Simulation summary

Br8LiTi2 (C2/m)
functional: r²SCAN+U+rVV10
net magnetic moment μ: 0.09 Bohr magnetons per atom

NaMnF4 (P21/c)
functional: r²SCAN+U
net magnetic moment μ: 0.67 Bohr magnetons per atom

Cl6LiPbPu (P-31c)
functional: r²SCAN+rVV10
net magnetic moment μ: 0.56 Bohr magnetons per atom

Co8HfNb3 (R3m)
functional: r2SCAN meta-GGA
net magnetic moment μ: 0.97 Bohr magnetons per atom

S2SeTlU (Pmmn)
functional: r²SCAN+rVV10
net magnetic moment μ: 0.20 Bohr magnetons per atom

GdKS2 (R-3m)
functional: r²SCAN+rVV10
net magnetic moment μ: 0.00 Bohr magnetons per atom

CoNi4Ru (C2/m)
functional: r2SCAN meta-GGA
net magnetic moment μ: 1.07 Bohr magnetons per atom

Cs2FeH6Na (P-3m1)
functional: r2SCAN meta-GGA
net magnetic moment μ: 0.00 Bohr magnetons per atom

Bi2LiO6Pt (P21/c)
functional: r2SCAN meta-GGA
net magnetic moment μ: 0.06 Bohr magnetons per atom

LaPaS3 (Pnma)
functional: r2SCAN meta-GGA
net magnetic moment μ: 0.00 Bohr magnetons per atom

AlFeMgO4 (P4122)
functional: r²SCAN+U
net magnetic moment μ: 0.00 Bohr magnetons per atom
experiment: AlFeMgO4 (spinel, Fd-3m): saturation moment per atom = 0.043 μB

Cs2LiAmAt6 (Fm-3m)
functional: r²SCAN+rVV10
net magnetic moment μ: 0.00 Bohr magnetons per atom

CCoMn2Sn (C2/m)
functional: r2SCAN meta-GGA
net magnetic moment μ: 0.00 Bohr magnetons per atom

B2F8Mn (C2/m)
functional: r²SCAN+U+rVV10
net magnetic moment μ: 0.45 Bohr magnetons per atom

Ni7Zn3 (C2/m)
functional: r2SCAN meta-GGA
net magnetic moment μ: 0.25 Bohr magnetons per atom

Al3La5 (I4/mcm)
functional: r2SCAN meta-GGA
net magnetic moment μ: 0.04 Bohr magnetons per atom

Mg(VO)2(PO4)2 (C2)
functional: r²SCAN+U
net magnetic moment μ: 0.13 Bohr magnetons per atom

Eu3AsBr3 (Pm-3m)
functional: r²SCAN+rVV10
net magnetic moment μ: 3.00 Bohr magnetons per atom

Ge2La4Sb (I-42d)
functional: r2SCAN meta-GGA
net magnetic moment μ: 0.08 Bohr magnetons per atom

Ir2VAl (P4/mmm)
functional: r2SCAN meta-GGA
net magnetic moment μ: 0.00 Bohr magnetons per atom

BaMnGa3 (Pm-3m)
functional: r2SCAN meta-GGA
net magnetic moment μ: 0.00 Bohr magnetons per atom

CoHfIrZn (F-43m)
functional: r2SCAN meta-GGA
net magnetic moment μ: 0.00 Bohr magnetons per atom

CsRbNpF6 (P-31c)
functional: r²SCAN+U
net magnetic moment μ: 0.33 Bohr magnetons per atom

C26H24Br2CoN4O8 (P-1)
functional: r²SCAN+rVV10
net magnetic moment μ: 0.05 Bohr magnetons per atom

CaBi2FeO6 (R3)
functional: r²SCAN+U
net magnetic moment μ: 0.00 Bohr magnetons per atom

CaNiS3U (Cmcm)
functional: r2SCAN meta-GGA
net magnetic moment μ: 0.33 Bohr magnetons per atom

Ta8Mn (I4/mmm)
functional: r2SCAN meta-GGA
net magnetic moment μ: 0.20 Bohr magnetons per atom

Mn7O48P12Ti (P1)
functional: r²SCAN+U
net magnetic moment μ: 0.01 Bohr magnetons per atom

CoCuFrS2 (I-4m2)
functional: r2SCAN meta-GGA
net magnetic moment μ: 0.00 Bohr magnetons per atom

TiTa4 (R-3m)
functional: r2SCAN meta-GGA
net magnetic moment μ: 0.10 Bohr magnetons per atom

NbO6PuSr2 (C2/m)
functional: r2SCAN meta-GGA
net magnetic moment μ: 0.50 Bohr magnetons per atom

NaPa2Rb3Te6 (C2/m)
functional: r²SCAN+rVV10
net magnetic moment μ: 0.00 Bohr magnetons per atom